First-principles data

Calculations on Li3Y2ScS3Te3 in P31m with PET-MAD-S 1.6 (machine-learned potential) yield a shear modulus (Hill average) of 19.45 GPa, a Young's modulus (Hill average) of 50.42 GPa, a highest zone-centre vibration of the computed cell of 386.9 cm⁻¹, an energy of mixing from LiYSTe and LiScSTe in the P3m1 structure of 2.691 meV/atom, a Poisson's ratio (Hill average) of 0.296 and a longitudinal speed of sound in a polycrystal of 4.155 km/s.

With PET-OMAD-S (machine-learned potential), we obtain for Y2Tl2SSe3 in P3m1 a shear modulus (Hill average) of 22.51 GPa, a Young's modulus (Hill average) of 57.66 GPa, an elastic constant C11 of 72.77 GPa, an elastic constant C12 of 27.88 GPa, an elastic constant C13 of 29.25 GPa and an elastic constant C33 of 76.56 GPa.

Calculations on In4P3Sb in P-43m with GFN1-xTB (tight binding) yield a shear modulus (Hill average) of 12.53 GPa, a Young's modulus (Hill average) of 35.24 GPa, an elastic constant C11 of 77.00 GPa, an elastic constant C12 of 55.05 GPa, an elastic constant C44 of 13.69 GPa and a Poisson's ratio (Hill average) of 0.406.

With PET-OMat-S (machine-learned potential), we obtain for Cu2HfSe3 in P21/m a shear modulus (Hill average) of 22.15 GPa, a Young's modulus (Hill average) of 56.56 GPa, a Poisson's ratio (Hill average) of 0.277, a longitudinal speed of sound in a polycrystal of 3.213 km/s, a transverse speed of sound in a polycrystal of 1.785 km/s and an elastic Debye temperature of 212.5 K.